formula & case & functional & remark & result \\
\hline
the aqueous cleavage of the Ge-O bond of Ge(OH)3-OSiH3 (a cluster model of SiGe's oxide) by HF2⁻ & 3 further explicit waters, etchant at 1 mol/L, associative path & r²SCAN-D4/SMD//B3LYP-D4 & this method missed its lab check; the change with temperature is unreliable & log10 of the Eyring rate constant per bond (s⁻¹) at 80 °C and 1 M etchant 7.6 \\
bare TiN(100) & MoCl5 adsorbed on a full inhibitor layer of aniline (bound by aniline → C6H6N* + ½ H2; 4.5 per nm²), less one molecule per cell,, 1.78 nm² cell & transition-state theory on optB88-vdW//r²SCAN+rVV10 & not checked against measurements; the adsorbed precursor is ionized, so this holds only at about one per cell; with estimated vibrations & Ea(molecular desorption, 400 °C) in the Arrhenius rate law 1.28 eV; log10 of the rate coefficient for molecular desorption in s⁻¹ at 250 °C 4.5; log10 of the rate coefficient for molecular desorption in s⁻¹ at 400 °C 7.3; log10 of the rate coefficient for molecular desorption in s⁻¹ at 550 °C 9.0 \\
pristine W(110) & tetrakis(dimethylamido)hafnium adsorbed on a full inhibitor layer of acetylacetone (enol) (bound by Hacac → C5H7O2* + ½ H2; 2.7 per nm²), 1.48 nm² periodic slab, gas held at 10 Pa & transition-state theory on optB88-vdW//r²SCAN+rVV10 & not checked against measurements; with estimated vibrations & lg θeq for molecular adsorption at 250 °C, with no reactions considered -7.1 \\
appearance of Cl⁺ from gaseous WH2Cl2 under electron impact (co-products: WH2Cl + 2 e⁻) & - & PBE0-D3(BJ)//ωB97X-D3(BJ) & not checked against measurements & thermochemical reaction threshold ΔE(0 K) 17.41 eV \\
hydroxylated wurtzite ZnO(0001) with 5.6 nm⁻² bridging OH, dosed to an adsorbed HCl coverage of 5.5 nm⁻² & 1.08 nm² surface cell & r²SCAN+rVV10 & a rebuilt layer, which a real surface needn't reach; from a provisional projection; the polar slab has an unscreened field & avg. ICOHP (O–Zn back bonds, intact), before modification, surface O binding 1 added H -1.35 eV; bond-averaged ICOHP for intact back bonds from surface O with 1 added H to neighboring Zn, after modification -1.83 eV \\
splitting of a free ReF5 molecule into neutral ReF4 and F fragments & - & ωB97M-V//ωB97X-D3(BJ) & not checked against measurements & bond dissociation energy at 0 K 4.05 eV \\
gaseous Co(CO)2(NO)(PH3) & name: dicarbonyl(nitrosyl)(phosphine)cobalt & ωB97M-V//ωB97X-D3(BJ) & spin-contaminated & E(cation, optimized) − E(cation, neutral geometry) -0.88 eV; anion relaxation energy (E_relaxed − E_neutral geometry) -0.42 eV \\
one Mo atom adsorbed on 6% biaxially tensile-strained free-standing pristine monolayer 1H-WSe2 & relaxed adsorption geometry & r²SCAN+rVV10 & the spin state depends on the k-mesh & Hirshfeld atomic spin moment, Mo 3.84 μB; net magnetic moment (spin) 4 μB \\
ZnEt2 adsorbed on bare Ge(100), with buckled dimers (p(2×2)) & adsorbed without dissociation, 0.78/nm² & RPBE-D3//r²SCAN+rVV10 & the same calculation in r2SCAN+rVV10 missed its lab check; at best metastable, as a reacted form is lower in r2SCAN+rVV10 & adsorption energy (negative if bound) -0.80 eV \\
gaseous TiCp2 & name: bis(cyclopentadienyl)titanium & ωB97M-V without VV10//ωB97X-D3(BJ) & - & molecular dipole moment 0.00 D \\
tetragonal (P42/nmc) Hf0.5Zr0.5O2 co-doped with La on 12.5% and Ge on 6.25% of the cation sites, with compensating vacancies on 3.12% of the O sites & fully relaxed Hf13Zr13La4Ge2O62 supercell, one special quasi-random structure & HSE & not checked against measurements; the tetragonal cell is distorted, and is tetragonal only on average & pseudocubic short-axis length 5.137 Å; intermediate-length cell edge in the pseudocubic setting 5.179 Å; pseudocubic long-axis length 5.217 Å \\
gaseous Nb(SiH3)F4 & name: tetrafluoro(silyl)niobium & ωB97X-D3(BJ) & - & zero-point vibrational energy (ZPVE) 0.924 eV \\